DFT results

Formula, Symmetry, Theory, Result, observed
monoclinic K2LaBiTe4, P2/m, HSE06 with spin-orbit coupling, computed band-gap energy 1.40 eV, -
orthorhombic Li7Ge2O6F3, Cmc2_1, "an optimally tuned hybrid (PBE-based, with a spin-orbit correction)", computed band gap indirectness (E_dir − E_g) from the optimally tuned hybrid 0.07 eV, -
RuN2, Pnnm, GGA-PBE, magnetic moment 0.00 μB per atom, -
monoclinic SnGe2As3, Cm, optB86b-vdW, enthalpy of formation -0.01 eV/atom, -
rhombohedral Sr2PI, R-3m, a fit to the RPA's screening (on r2SCAN's bands), screening parameter 1.18 Å⁻¹, -
monoclinic Ba4N2Te, P2/m, HSE, computed band-gap energy 0.97 eV, -
scheelite-type ScVO4, I41/a, r²SCAN, magnetic moment 0.00 μB per atom, -
Mo2Ni7Zn, C2/m, GGA-PBE, enthalpy of formation -0.07 eV/atom, -
trigonal boric oxide, P3_2, r2SCAN0, computed min. direct gap 11.95 eV; crystal density 3.21 g cm⁻³; energy above the lowest-energy combination of other phases 21 meV atom⁻¹, B2O3 (amorphous): density 1.81 g/cm³ (quenched glass)
orthorhombic Na2AgAs, Cmcm, r²SCAN, enthalpy of formation -0.47 eV/atom, -
monoclinic ordered Sr0.25Ca0.75B4O7, Pm, G0W0 with the Bethe-Salpeter equation (from r2SCAN), computed optical gap E_opt from G_0W_0 plus the Bethe-Salpeter equation 9.57 eV; computed exciton binding energy E_b accounted for in the optical band gap 1.13 eV, -
trigonal Ba2MgF6, P-3m1, r2SCAN0, computed band-gap energy 10.88 eV, -